DFT results

AuNdSn (No. 186) by GGA-PBEsol => lattice parameter a 4.702 Å, c lattice constant 7.572 Å, D$_{calc}$ 10.53 g/cm3, mean nearest-neighbour (NN) spacing 2.888 Å
Cd$_{3}$Se$_{2}$Te (No. 156), ε$_{biax}$ = +3% in the (0001) plane by GGA-PBEsol => V/N 31.1 Å³/atom